Computed values

Formula, Space group, Case, Functional, Calculated E_gap [eV], measured
orthorhombic MgCd2SSe2, Immm, -, BLYP, 0.2, -
monoclinic ordered In0.25Al0.75P, Cm, "(0 1 0) face, t_film = 5.9 Å", HISS, 2.2, -
monoclinic Ni2Cu, C2/c, "(0 0 1) face, t_film = 10.1 Å", HSE06 hybrid DFT, 0.0, -
tetragonal Y2ScRh3, P4/mmm, "(1 1 0) face, t_film = 9.3 Å", MS1, 0.0, -
InAl4P4Sb, Imm2, -, GW (G₀W₀@r²SCAN), 0.9, -
tetragonal Ag2Sn, I4/mmm, "(1 0 0) face, t_film = 5.5 Å", HSE06 hybrid DFT, 0.0, -
Y2GeSb, -, "thin (001)-oriented layer, ~8 Å thick, indexed on the ordered crystal's axes", GAM, 0.0, -
trigonal NbMoN, P3m1, "(11-20) face, t_film = 7.7 Å", HSE06 hybrid DFT, 0.0, -
tetragonal Hf4NbC5, I4/m, -, HSE06 hybrid DFT, 0.0, -
monoclinic CoTeI, C2/m, -, DFT-LDA, 0.0, -
PdNi2Sn4, R-3m, "(0001) surface, 8.9 Å film", r2SCAN meta-GGA, 0.0, -
monoclinic Sr2Bi2O2S3, C2/m, -, BLYP, 1.6, -
tetragonal PtNi2Cu5, I4/mmm, "(1 0 0) face, t_film = 9.0 Å", HISS, 0.0, -
tetragonal GaBi2, I4/mmm, "(1 1 0) face, t_film = 13.2 Å", DFT-LDA, 0.0, -
tetragonal Y5ScCu4, P4/mmm, "(1 1 0) face, t_film = 4.8 Å", r2SCAN meta-GGA, 0.0, -
tetragonal HgZn2SSe2, I-4m2, "(1 0 0) face, t_film = 6.0 Å", N12-SX, 2.1, -
orthorhombic YbAuIn2, Cmcm, -, HSE06 hybrid DFT, 0.0, -
CoSI, C2/m, -, GLLB-SC, 0.6, -
hexagonal SrSe, P63/mmc, -, HSE06 hybrid DFT, 2.7, "SrSe (NaCl structure, Fm-3m): band gap 3.81 eV (2 K, indirect, X-Gamma)"
monoclinic Ge9C, Cm, "(0 1 0) face, t_film = 5.8 Å", HSE06 hybrid DFT, 0.0, -
K2BF6, Cm, "(010) surface, 5.2 Å film", GGA-PBEsol, 0.0, -
tetragonal Mg2RhAu, P4/mmm, -, HISS+SOC, 0.0, -
monoclinic ordered Cd0.75Mg0.125Zn0.125S, Pm, -, HSE06 hybrid DFT, 2.4, -
trigonal MnSeF, P3m1, -, rVV10, 0.0, -
hexagonal LuIrAl, P-62m, -, r2SCAN meta-GGA, 0.0, -
hexagonal FeIrGa, P-62m, -, PBEsol+DMFT, 0.0, -
tetragonal Fe4Ge, I4/m, "(1 1 0) face, t_film = 13.1 Å", GGA-PBEsol, 0.0, -
rhombohedral BeZn4S5, R3m, -, HSE06 hybrid DFT, 3.6, -
tetragonal ordered Hf0.4Zr0.4Ti0.2N, I4mm, "(1 1 0) face, t_film = 6.7 Å", r2SCAN meta-GGA, 0.0, -
orthorhombic CdAs2, Pna21, "(1 1 0) face, t_film = 9.9 Å", SCAN, 1.2, bulk CdAs2 (I4122): band gap 1.0 eV (298 K)
Ca2Pd2Cu, -, "(100) film, about 7 Å thick (on the ordered crystal's own axes), with Ba for the outermost Ca", HSE06 hybrid DFT, 0.0, -
tetragonal RbMgSb, P4/nmm, "(1 0 0) face, t_film = 7.3 Å", HSE06 hybrid DFT, 1.1, -